First-principles data

crystal & space group & functional & remark & result \\
\hline
tetragonal K3Mg2H7 & I4/mmm, tetragonal & DFT (r2SCAN) & - & energy required to liberate one H2 molecule 1.14 eV per molecule; first-step weight loss due to H2 release 0.58 % \\
tetragonal LiCaH & P4/nmm, tetragonal & DFT (r2SCAN) & the crystal is unstable & energy required to liberate one H2 molecule 1.81 eV per molecule \\
rhombohedral LiMgH3 & R3c, rhombohedral & r2SCAN+rVV10 & the crystal is unstable & energy required to liberate one H2 molecule 0.78 eV per molecule \\
rhombohedral SrNiH6 & R-3m, rhombohedral & DFT (r2SCAN) & the crystal is unstable & energy required to liberate one H2 molecule -0.67 eV per molecule \\
tetragonal barium tetrahydroaluminate & P4/mnc, tetragonal & DFT (r2SCAN) & the crystal is unstable & energy required to liberate one H2 molecule -0.23 eV per molecule \\
hexagonal LiMgAlH6 & P6_3, hexagonal & DFT (r2SCAN) & the crystal is unstable & energy required to liberate one H2 molecule -0.24 eV per molecule \\
monoclinic LiBH3 & C2/m, monoclinic & DFT (r2SCAN) & the crystal is unstable & energy required to liberate one H2 molecule 0.56 eV per molecule \\
tetragonal KNa2Mg2H7 & I4/mmm, tetragonal & r2SCAN+rVV10 & the crystal is unstable & energy required to liberate one H2 molecule 0.79 eV per molecule \\
NaCl-type lithium hydride & - & DFT (r2SCAN) & - & energy required to liberate one H2 molecule 1.87 eV per molecule; first-step weight loss due to H2 release 12.68 % \\
hexagonal BaPdH3 & P6_3/mmc, hexagonal & DFT (r2SCAN) & the crystal is unstable & energy required to liberate one H2 molecule 0.06 eV per molecule \\
Ba2PtH6 & Cmce & DFT (r2SCAN) & - & energy required to liberate one H2 molecule 1.16 eV per molecule; first-step weight loss due to H2 release 0.42 % \\
hexagonal Na2NbH6 & P-62m, hexagonal & DFT (r2SCAN) & the crystal is unstable & energy required to liberate one H2 molecule -0.04 eV per molecule \\
rhombohedral CsMgH3 & R-3m, rhombohedral & DFT (r2SCAN) & - & energy required to liberate one H2 molecule 0.81 eV per molecule; first-step weight loss due to H2 release 0.31 % \\
Mg2FeH6 & Fm-3m & DFT (r2SCAN) & - & energy required to liberate one H2 molecule 0.96 eV per molecule; first-step weight loss due to H2 release 5.47 % \\
tetragonal Mg2Ni2H5 & P4/mmm, tetragonal & DFT (r2SCAN) & the crystal is unstable & energy required to liberate one H2 molecule -2.04 eV per molecule \\
monoclinic divanadium hydride & C2/m, monoclinic & DFT (r2SCAN) & the crystal is unstable & energy required to liberate one H2 molecule 1.08 eV per molecule \\
tetragonal sodium aluminium hydride & - & DFT (r2SCAN) & - & energy required to liberate one H2 molecule 0.32 eV per molecule; first-step weight loss due to H2 release 2.24 % \\
KGeH2 & P1 & DFT (r2SCAN) & the crystal is unstable & energy required to liberate one H2 molecule 0.10 eV per molecule \\